[r²SCAN+rVV10] clean TiN(100) surface, tricarbonyl(trimethylenemethane)ruthenium adsorbed on a full inhibitor layer of CF3C2H4SH (bound by CF3C2H4SH → C3H4SF3* + ½ H2; 5.6 per nm²), supercell area of 1.78 nm²: nearest-neighbour distance from the molecule's H to inhibitor F = 2.62 angstrom, height of the precursor Ru atom above the topmost heavy atom of the undisturbed layer = 4.4 angstrom, Bader charge of the adsorbate = 0.02 e
[r²SCAN+rVV10] methyl-terminated amorphous SiO2 with residual OH (2.8 Si-CH3 and 1.4 OH per nm²), a model of SiOCH, reaction O-H* + Ir(MeCp)(chd) → O-Ir(MeCp)(chd·H)* (Ir(MeCp)(chd) = (1,3-cyclohexadiene)(methylcyclopentadienyl)iridium), supercell area of 1.45 nm² (remark: one patch of a glass that a learned potential made; the slab may have a lower form): length of the new H-C bond in the product = 1.09 angstrom, length of the new Ir-O bond in the product = 2.06 angstrom
[RPBE//r²SCAN+rVV10] ruthenium (0001) surface with an ordered (2×2) oxygen adlayer in hcp hollows at 1/4 monolayer coverage, reaction MoCl5 → MoCl4* + Cl*, supercell area of 1.01 nm² (remark: r2SCAN+rVV10 missed its lab check on barriers): barrier height measured from the adsorbed state = 0.07 eV, ΔE‡ relative to the separated reactants = -1.34 eV
[transition-state theory on r²SCAN+rVV10] bare tungsten(110), reaction [C4H9S]* + LaCp3 → C5H5* + [C4H9S]La(C5H5)2 (LaCp3 = tris(cyclopentadienyl)lanthanum) at a full inhibitor layer of butanethiol (bound by BuSH → C4H9S* + ½ H2; 6.1 per nm²), 1.48 nm² surface unit cell, gas-phase pressure of 10 Pa (remark: not checked against measurements; an inhibitor lifts off the surface, over an unknown barrier; from a constrained structure, not a true saddle; the final products' energy is unknown; with estimated vibrations): log10(net TOF / s⁻¹) at 150 °C, without competing reactions = -84.9, log10(net TOF / s⁻¹) at 250 °C, without competing reactions = -69.2, log10(net TOF / s⁻¹) at 350 °C, without competing reactions = -58.5